Calculated properties

crystal & case & functional & remark & activation barrier from the separately adsorbed reactants [eV] \\
\hline
reaction Rh(EtCp)(cod)* + O* → Rh(cyclo[C(CHCH3)CHCHCHCH])(cod)* + OH* on Rh(100) & cod: 1,5-cyclooctadiene & r2SCAN+rVV10//rev-vdW-DF2 & the same calculation in rev-vdW-DF2 missed its lab check; an adsorbed state has a lower form, perhaps behind a barrier & 0.78 \\
the reaction IrCl(CO)3* + B* → Ir(CO)3* + BCl* on Ir(111) precovered with 21.3 B per nm² & 1.03 nm² cell & RPBE//rev-vdW-DF2 & the surface itself rearranges; an adsorbed state may be short-lived; the search may have missed a lower arrangement of the layer & 0.75 \\